(110)-oriented fluorite-type cobalt disilicide surface (space group Fm-3m, No. 225), 11.3 Å film by DFT-PBEsol -> γ$_{surf}$ 1.97 J/m^2